LDA predicts that In2Br5Cl in P1 (remark: doubtful: it includes the strain energy of another functional's geometry) has a ΔE_mix vs. C2/m InCl3 and C2/m InBr3 of 1.068 meV/atom.